Computed values

RaTa2O6 (Pbam) by r²SCAN -> avg. Bader charge (Ra) 1.70 e, avg. Bader charge (Ta) 3.02 e, avg. Bader charge (O) -1.29 e
Cu7Ag (I4/mmm) by r²SCAN -> avg. Bader charge (Cu) 0.03 e, avg. Bader charge (Ag) -0.19 e
BaBi4Ti4O15 (I4/mmm) by r²SCAN -> avg. Bader charge (Ba) 1.56 e, avg. Bader charge (Bi) 2.00 e, avg. Bader charge (Ti) 2.33 e, avg. Bader charge (O) -1.26 e
Cs2NiO2 (I4/mmm) by r2SCAN+U+rVV10 -> avg. Bader charge (Cs) 0.82 e, avg. Bader charge (Ni) 0.74 e, avg. Bader charge (O) -1.19 e
SrZnGa2Si (Imm2) by r²SCAN -> avg. Bader charge (Sr) 1.38 e, avg. Bader charge (Zn) -0.07 e, avg. Bader charge (Ga) -0.28 e, avg. Bader charge (Si) -0.76 e
Pu3Au4Zn2 (C2/m) by r²SCAN -> avg. Bader charge (Pu) 1.39 e, avg. Bader charge (Au) -1.08 e, avg. Bader charge (Zn) 0.08 e
V4CrRu5 (P4/mmm) by r²SCAN -> avg. Bader charge (V) 1.14 e, avg. Bader charge (Cr) 0.70 e, avg. Bader charge (Ru) -1.05 e
RbTl2NpF8 (I-4m2) by r2SCAN+U -> avg. Bader charge (Rb) 0.92 e, avg. Bader charge (Tl) 0.92 e, avg. Bader charge (Np) 3.06 e, avg. Bader charge (F) -0.73 e
C18H15BrO3 (P21) by r2SCAN+rVV10 -> avg. Bader charge (C) 0.15 e, avg. Bader charge (H) 0.06 e, avg. Bader charge (O) -1.18 e, avg. Bader charge (Br) -0.07 e
Nb2Zn3Al3 (Pmmm) by r²SCAN -> avg. Bader charge (Nb) 0.09 e, avg. Bader charge (Zn) -0.53 e, avg. Bader charge (Al) 0.47 e
ZrZnSi (Pnma) by r²SCAN -> avg. Bader charge (Zr) 1.37 e, avg. Bader charge (Zn) -0.26 e, avg. Bader charge (Si) -1.11 e
Sr2AuGa3 (P-6m2) by r²SCAN -> avg. Bader charge (Sr) 1.40 e, avg. Bader charge (Au) -1.29 e, avg. Bader charge (Ga) -0.50 e
CuCr3O8 (C2/m) by r2SCAN+U -> avg. Bader charge (Cu) 1.04 e, avg. Bader charge (Cr) 2.11 e, avg. Bader charge (O) -0.92 e
MoFeIr6 (P4/mmm) by r²SCAN -> avg. Bader charge (Mo) 1.26 e, avg. Bader charge (Fe) 0.93 e, avg. Bader charge (Ir) -0.36 e
Sr4IrZn3 (Pmm2) by r²SCAN -> avg. Bader charge (Sr) 1.24 e, avg. Bader charge (Ir) -1.97 e, avg. Bader charge (Zn) -1.00 e
C2H7N7 (Pnma) by r2SCAN+rVV10 -> avg. Bader charge (C) 0.66 e, avg. Bader charge (H) 0.32 e, avg. Bader charge (N) -0.51 e
C2H3N3OS (P-1) by r2SCAN+rVV10 -> avg. Bader charge (C) 1.29 e, avg. Bader charge (H) 0.50 e, avg. Bader charge (O) -1.25 e, avg. Bader charge (N) -1.01 e, avg. Bader charge (S) 0.19 e
HfAgAu6 (C2/m) by r²SCAN -> avg. Bader charge (Hf) 1.96 e, avg. Bader charge (Ag) 0.26 e, avg. Bader charge (Au) -0.37 e
RuRhCuSi (F-43m) by r²SCAN -> avg. Bader charge (Ru) -0.41 e, avg. Bader charge (Rh) -0.56 e, avg. Bader charge (Cu) 0.26 e, avg. Bader charge (Si) 0.71 e
Ti8CoAg3 (P4/mmm) by r²SCAN -> avg. Bader charge (Ti) 0.64 e, avg. Bader charge (Co) -1.48 e, avg. Bader charge (Ag) -1.00 e
Bi3TcO7 (P21) by r²SCAN -> avg. Bader charge (Bi) 1.99 e, avg. Bader charge (Tc) 2.32 e, avg. Bader charge (O) -1.18 e
CdBeTe2 (I-42d) by r2SCAN+rVV10 -> avg. Bader charge (Cd) 0.59 e, avg. Bader charge (Be) 1.55 e, avg. Bader charge (Te) -1.07 e
Ba2Cu2Te4O11Br2 (P-1) by r2SCAN+U -> avg. Bader charge (Ba) 1.67 e, avg. Bader charge (Cu) 1.23 e, avg. Bader charge (Te) 2.32 e, avg. Bader charge (Br) -0.71 e, avg. Bader charge (O) -1.24 e
SrPdZnSb2 (P4/nmm) by r²SCAN -> avg. Bader charge (Sr) 1.45 e, avg. Bader charge (Pd) -0.74 e, avg. Bader charge (Zn) 0.19 e, avg. Bader charge (Sb) -0.45 e
BaLaMnTe4 (P21/m) by r2SCAN+rVV10 -> avg. Bader charge (Ba) 1.42 e, avg. Bader charge (La) 1.74 e, avg. Bader charge (Mn) 0.85 e, avg. Bader charge (Te) -1.00 e
LaRhSn2 (Cmcm) by r²SCAN -> avg. Bader charge (La) 1.54 e, avg. Bader charge (Rh) -1.15 e, avg. Bader charge (Sn) -0.19 e
Sc4NiRh2Pt (R-3m) by r²SCAN -> avg. Bader charge (Sc) 1.58 e, avg. Bader charge (Ni) -1.15 e, avg. Bader charge (Rh) -1.65 e, avg. Bader charge (Pt) -1.88 e
YAuIn (P-62m) by r²SCAN -> avg. Bader charge (Y) 1.74 e, avg. Bader charge (Au) -1.70 e, avg. Bader charge (In) -0.04 e
Cs2Pb2(CO3)3 (I213) by r²SCAN -> avg. Bader charge (Cs) 0.90 e, avg. Bader charge (Pb) 1.52 e, avg. Bader charge (C) 2.31 e, avg. Bader charge (O) -1.31 e
FeRhPtZn (F-43m) by r²SCAN -> avg. Bader charge (Fe) 0.84 e, avg. Bader charge (Rh) -0.44 e, avg. Bader charge (Pt) -0.94 e, avg. Bader charge (Zn) 0.54 e
ordered RuGa0.5Al0.5 (Fm-3m) by r²SCAN -> avg. Bader charge (Ru) -1.28 e, avg. Bader charge (Ga) 0.51 e, avg. Bader charge (Al) 2.05 e
HgBiAs (P3m1) by r2SCAN+rVV10 -> avg. Bader charge (Hg) -0.06 e, avg. Bader charge (Bi) 0.51 e, avg. Bader charge (As) -0.45 e